Computed values

O$_2$ on clean Ni(111) (molecular adsorbate, areal density 1.20 nm⁻²) was studied in vdW-DF2 (remark: at best metastable, as a reacted form is lower in r2SCAN+rVV10), where its shortest bond from adsorbate O to surface Ni equals 1.84 Å.